DFT results

HF-induced splitting of Si(OSiH₃)F₂-OSiH₃ (SiO₂ model cluster) at its Si–O bond under aqueous conditions, plus 4 explicit H2O, etchant conc. 1 M, proceeding associatively by r²SCAN-D4/SMD//B3LYP-D4 (remark: this method missed its lab check) -> activation free energy at 25 °C (largest rise from the reactants or any earlier minimum) 36.6 kJ/mol, log10 k (Eyring, per bond, k in s⁻¹, 25 °C, 1 M etchant) 6.4
the aqueous cleavage of the Si-Si bond of Si(OH)-Si at a corner of a ten-atom cage cut from silicon and capped with H, as on a (111) face (a cluster model of silicon) by HF2⁻, 3 further explicit waters, etchant at 1 mol/L, associative path by LC-ωPBE-D3(BJ)/SMD//B3LYP-D4 (remark: this method missed its lab check) -> activation free energy at 25 °C (largest rise from the reactants or any earlier minimum) 92.0 kJ/mol, log10 k (Eyring, per bond, k in s⁻¹, 25 °C, 1 M etchant) -3.3
aqueous cleavage of the B-O bond of B(OH)2-OPO(OH)2 (a cluster model of borophosphosilicate glass) by acid hydrolysis with H3O⁺, plus 3 explicit H2O, etchant conc. 1 M, proceeding associatively by PBE0-D3(BJ)/SMD//B3LYP-D4 (remark: this method missed its lab check; probably too high, as the hydronium must stay beside the bond) -> activation free energy at 25 °C (largest rise from the reactants or any earlier minimum) 39.7 kJ/mol, log10 k (Eyring, per bond, k in s⁻¹, 25 °C, 1 M etchant) 5.8
Ge-H cleavage reaction between F⁻(aq) and the GeH(SiH₃)(OH)-H cluster model of SiGe, plus 3 explicit H2O, etchant conc. 1 M, proceeding associatively by LC-ωPBE-D3(BJ)/SMD//B3LYP-D4 (remark: this method missed its lab check; rough, as its top isn't a saddle; ωB97M-V's barriers for Ge and SiGe are far above those from measured etch rates) -> activation free energy at 25 °C (largest rise from the reactants or any earlier minimum) 158.9 kJ/mol, log10 k (Eyring, per bond, k in s⁻¹, 25 °C, 1 M etchant) -15.1
the aqueous cleavage of the B-O bond of B(OH)2-OSi(OH)3 (a cluster model of borosilicate glass) by water (helped by H3PO4), 3 further explicit waters, etchant at 1 mol/L, associative path by ωB97M-V/SMD//B3LYP-D4 (remark: this method missed its lab check) -> activation free energy at 25 °C (largest rise from the reactants or any earlier minimum) 55.9 kJ/mol, log10 k (Eyring, per bond, k in s⁻¹, 25 °C, 1 M etchant) 3.0, Eyring log(k2/M⁻¹ s⁻¹) per bond at 25 °C and infinite dilution 3.0
oxidation of the Si–H bond in Si(OH)₃-H by peracetic acid in aqueous solution, alternative path (not the lowest found) via multi-step oxidation, 3 extra explicit waters, 1 M etchant by ωB97M-V/SMD//B3LYP-D4 (remark: this method missed its lab check) -> activation free energy at 25 °C (largest rise from the reactants or any earlier minimum) 103.2 kJ/mol
the aqueous oxidation of the Si-H bond of Si(SiH3)2(OH)-H (a cluster model of silicon) by peracetic acid, 3 further explicit waters, etchant at 1 mol/L, multistep oxidation by LC-ωPBE-D3(BJ)/SMD//B3LYP-D4 (remark: this method missed its lab check) -> activation free energy at 25 °C (largest rise from the reactants or any earlier minimum) 113.4 kJ/mol, log10 k (Eyring, per bond, k in s⁻¹, 25 °C, 1 M etchant) -7.1
the aqueous cleavage of the Si-O bond of Si(OSiH3)2(OH)-OSiH3 (a cluster model of SiO2) by HF2⁻, 3 further explicit waters, etchant at 1 mol/L, associative path by ωB97M-V/SMD//B3LYP-D4 (remark: this method missed its lab check) -> activation free energy at 25 °C (largest rise from the reactants or any earlier minimum) 44.5 kJ/mol, log10 k (Eyring, per bond, k in s⁻¹, 25 °C, 1 M etchant) 5.0, Eyring log(k2/M⁻¹ s⁻¹) per bond at 25 °C and infinite dilution 5.0
the aqueous cleavage of the Y-O bond of Y(OH)F(H2O)-OY(OH)2(H2O) (a cluster model of Y2O3) by HCl, 3 further explicit waters, etchant at 1 mol/L, its parts already together, a path on which the metal first binds the new group by ωB97M-V/SMD//B3LYP-D4 (remark: this method missed its lab check; the metal has fewer neighbors than in many solids, so may react far more easily than its film; the metal may hold too few waters; ωB97M-V's barriers on metals are below measured ones; forms with a further bridge, which can be much lower, were left out) -> activation free energy at 25 °C (largest rise from the reactants or any earlier minimum) 50.6 kJ/mol, base-10 logarithm of the per-bond Eyring rate in s⁻¹ at 25 °C and a pre-associated etchant concentration of 1 mol L⁻¹ 3.9
aqueous-phase scission of the silicon–nitrogen bond in Si(CH₃)(NH₂)₂-NHSiH₃ (a molecular model for SiCN) by the HF₂⁻ ion, plus 3 explicit H2O, etchant conc. 1 M, proceeding associatively by LC-ωPBE-D3(BJ)/SMD//B3LYP-D4 (remark: this method missed its lab check; probably overstates the barrier, as another protonated group would leave first; ωB97M-V's Si-N barriers are far below those from measured etch rates) -> activation free energy at 25 °C (largest rise from the reactants or any earlier minimum) 74.1 kJ/mol, log10 k (Eyring, per bond, k in s⁻¹, 25 °C, 1 M etchant) -0.2
aqueous cleavage of the Hf-O bond of Hf(OH)3-OY(OH)2(H2O) (a cluster model of doped or mixed HfO2) by water, hydrolysis in pure water, 3 additional explicit water molecules by r²SCAN-D4/SMD//B3LYP-D4 (remark: this method missed its lab check; the metal has fewer neighbors than in many solids, so may react far more easily than its film; the metal may hold too few waters; ωB97M-V's barriers on metals are below measured ones; forms with a further bridge, which can be much lower, were left out) -> activation free energy at 25 °C (largest rise from the reactants or any earlier minimum) 53.7 kJ/mol, log10 of the per-bond transition state theory rate in s⁻¹ at 25 °C in pure H2O 3.4
hydrolysis of the Si–C bond of SiF₃-CH₃ (a low-k organosilicate cluster model) in aqueous solution, +3 explicit H2O, pure H2O, associative by ωB97M-V/SMD//B3LYP-D4 (remark: this method missed its lab check) -> activation free energy at 25 °C (largest rise from the reactants or any earlier minimum) 152.8 kJ/mol, log10 of the per-bond transition state theory rate in s⁻¹ at 25 °C in pure H2O -14.0